We ran DD-RSH-CAM on a Cd-for-In substitution in InAl$_{4}$P$_{5}$ (I$\bar{4}$m2) (1 in 5) and found that its calculated largest gap near E$_{F}$ is 1.850 eV, its calculated energy of the lowest unoccupied state relative to the highest occupied state is 0.000 eV, its net spin magnetic moment per cell is 1 Bohr magnetons and its largest local magnetic moment (spin contribution) is 0.085 Bohr magnetons.
When In substituting for Hf (next to 6 S) in a sheet of Hf2SnS5Se (1 in 6) is calculated with HSE06, the calculated largest gap near E$_{F}$ is 1.376 eV and the calculated energy of the lowest unoccupied state relative to the highest occupied state is 0.000 eV.
When a Sn-for-Bi substitution (site 3 of 4) in Bi$_{4}$Sb$_{2}$S$_{2}$Te$_{7}$ (P1) (1 in 8) is calculated with MS0, the calculated largest gap near E$_{F}$ is 0.294 eV and the calculated energy of the lowest unoccupied state relative to the highest occupied state is 0.000 eV.
We ran r2SCAN0 on a neutral Se vacancy (site 7 of 7) in Ga4Al4Se7S (P3m1) (48-atom cell) and found that its calculated largest gap near E$_{F}$ is 2.041 eV and its calculated energy of the lowest unoccupied state relative to the highest occupied state is 2.041 eV.